First-principles data

triclinic Ni₃Mg₅Li₂O₁₀ (P-1, #2) was studied in HSE06, where its magnetization M equals 0.0 μ_B/atom.

tetragonal AuPd₄NiFe₂ (P4/mmm, #123) was studied in r2SCAN (remark: the magnetic order is undecided), where its magnetization M equals 1.1 μ_B/atom.

K4WZnP4 (I222) was studied in PBE, where its magnetization M equals 0.0 μ_B/atom.

Within PBE, monoclinic Al₈CoTi₃ (C2/m, #12) is found to have a magnetization M of 0.0 μ_B/atom.

monoclinic As₂Se₂S (P2₁/m, #11) was studied in r2SCAN+rVV10, where its magnetization M equals 0.0 μ_B/atom.

monoclinic PdMgLa₂O₆ (P2₁/c, #14) was studied in PBE, where its magnetization M equals 0.0 μ_B/atom.

Hf5Nb2Te4 (I4mm) was studied in PBE, where its magnetization M equals 0.0 μ_B/atom.

trigonal Be₂LiNa₃F₈ (P-3m1, #164) was studied in r2SCAN, where its magnetization M equals 0.0 μ_B/atom.

monoclinic CuCs₂Sb (C2/m, #12) was studied in r2SCAN, where its magnetization M equals 0.0 μ_B/atom.

Within r2SCAN, YbZrO3 (R-3) is found to have a magnetization M of 0.0 μ_B/atom.

orthorhombic PtRe₂ (Pnma, #62) was studied in r2SCAN, where its magnetization M equals 0.0 μ_B/atom.

monoclinic Lu₄B₂O₉ (P2₁/c, #14) was studied in HSE06, where its magnetization M equals 0.0 μ_B/atom.

tetragonal CdCsSb (I4₁md, #109) was studied in r2SCAN+rVV10, where its magnetization M equals 0.0 μ_B/atom.

Within r2SCAN, hexagonal ZnPdHf (P-62m, #189) is found to have a magnetization M of 0.0 μ_B/atom.

Within r2SCAN+rVV10, orthorhombic Li₂(OH)Cl (dilithium hydroxide chloride) (Cmcm, #63) is found to have a magnetization M of 0.0 μ_B/atom.

tetragonal MoCs₂F₄ (P4/mmm, #123) was studied in r2SCAN+U, where its magnetization M equals 0.0 μ_B/atom.

tetragonal Eu₄P₂O (I4/mmm, #139) was studied in r2SCAN+rVV10, where its magnetization M equals 4.0 μ_B/atom.

TlC4F (P1) was studied in r2SCAN, where its magnetization M equals 0.0 μ_B/atom.

orthorhombic Tl₃Pd₁₁Gd₂ (Pmmm, #47) was studied in r2SCAN, where its magnetization M equals 0.9 μ_B/atom.

Within r2SCAN, trigonal GaBeNi₂Ge (P3m1, #156) is found to have a magnetization M of 0.0 μ_B/atom.

Within r2SCAN, orthorhombic FeMnTl₃S₄ (Cmm2, #35) is found to have a magnetization M of 0.0 μ_B/atom.

AgBe2AlTe4 (I-4) was studied in HSE06, where its magnetization M equals 0.0 μ_B/atom.

cubic PaCsO₃ (Pm-3m, #221) was studied in r2SCAN, where its magnetization M equals 0.0 μ_B/atom.

cubic ScYF₆ (Fm-3m, #225) was studied in PBE0, where its magnetization M equals 0.0 μ_B/atom.